At the r2SCAN level, LuGa in Cmcm shows an electrons per atom (filled shells, Lu 5d) of 2.0, a band centre from the Fermi level (filled shells, Lu 5d) of -1.99 eV, an electrons per atom (filled shells, Lu 4f) of 14, a band centre from the Fermi level (filled shells, Lu 4f) of -4.93 eV, an electrons per atom (filled shells, Ga 4s) of 1.0 and a band centre from the Fermi level (filled shells, Ga 4s) of -6.45 eV. At the r2SCAN level, Ca2YMg5 in I4/mmm, no. 139 shows an electrons per atom (filled shells, Y 4d) of 3.0 and a band centre from the Fermi level (filled shells, Y 4d) of -1.07 eV. According to r2SCAN+U, 2H-BaMnO3 in P63/mmc, no. 194 has an electrons per atom (filled shells, Ba 5p) of 5.9, a band centre from the valence band top (filled shells, Ba 5p) of -10.60 eV, an electrons per atom (filled shells, Mn 3d) of 4.8, a band centre from the valence band top (filled shells, Mn 3d) of -3.50 eV, an electrons per atom (filled shells, O 2p) of 5.1 and a band centre from the valence band top (filled shells, O 2p) of -2.10 eV. According to r2SCAN+rVV10, Ag8AuTe6 in R-3, no. 148 has an electrons per atom (filled shells, Ag 4d) of 9.9, a band centre from the Fermi level (filled shells, Ag 4d) of -4.73 eV, an electrons per atom (filled shells, Au 5d) of 9.6, a band centre from the Fermi level (filled shells, Au 5d) of -4.65 eV, an electrons per atom (filled shells, Te 5s) of 1.9 and a band centre from the Fermi level (filled shells, Te 5s) of -11.37 eV. According to r2SCAN, Zr4RuRh3 in P4/mmm, no. 123 has an electrons per atom (filled shells, Zr 4d) of 2.9, a band centre from the Fermi level (filled shells, Zr 4d) of -3.09 eV, an electrons per atom (filled shells, Ru 4d) of 7.4, a band centre from the Fermi level (filled shells, Ru 4d) of -2.93 eV, an electrons per atom (filled shells, Rh 4d) of 8.3 and a band centre from the Fermi level (filled shells, Rh 4d) of -3.29 eV. At the r2SCAN level, SrPdSi in P21/c, no. 14 shows an electrons per atom (filled shells, Pd 4d) of 9.4, a band centre from the Fermi level (filled shells, Pd 4d) of -3.78 eV, an electrons per atom (filled shells, Si 3p) of 3.3 and a band centre from the Fermi level (filled shells, Si 3p) of -2.52 eV. At the r2SCAN+rVV10 level, Cs3Te2S in P-62m, no. 189 shows an electrons per atom (filled shells, S 3p) of 4.9 and a band centre from the valence band top (filled shells, S 3p) of -2.06 eV. According to r2SCAN, Ir2ZrGe in Cmcm has an electrons per atom (filled shells, Ge 4p) of 2.9 and a band centre from the Fermi level (filled shells, Ge 4p) of -4.65 eV. According to r2SCAN, CaGeO2(OH)2 in Cc, no. 9 has an electrons per atom (filled shells, Ge 4s) of 0.6, a band centre from the valence band top (filled shells, Ge 4s) of -6.87 eV, an electrons per atom (filled shells, Ge 4p) of 1.0, a band centre from the valence band top (filled shells, Ge 4p) of -3.76 eV, an electrons per atom (filled shells, O 2p) of 5.1 and a band centre from the valence band top (filled shells, O 2p) of -2.27 eV. At the r2SCAN level, MgAgIn in P-6m2, no. 187 shows an electrons per atom (filled shells, Ag 4d) of 9.8, a band centre from the Fermi level (filled shells, Ag 4d) of -5.45 eV, an electrons per atom (filled shells, In 5s) of 1.4, a band centre from the Fermi level (filled shells, In 5s) of -5.98 eV, an electrons per atom (filled shells, In 5p) of 3.0 and a band centre from the Fermi level (filled shells, In 5p) of -3.06 eV. At the r2SCAN level, La2Pt4GeSb3 in P-4m2, no. 115 shows an electrons per atom (filled shells, Sb 5p) of 3.3 and a band centre from the Fermi level (filled shells, Sb 5p) of -4.20 eV. According to r2SCAN, PrRuGe in P4/nmm, no. 129 has an electrons per atom (filled shells, Pr 5d) of 2.2, a band centre from the Fermi level (filled shells, Pr 5d) of -2.01 eV, an electrons per atom (filled shells, Ru 4d) of 7.4, a band centre from the Fermi level (filled shells, Ru 4d) of -2.25 eV, an electrons per atom (filled shells, Ge 4s) of 1.3 and a band centre from the Fermi level (filled shells, Ge 4s) of -9.04 eV.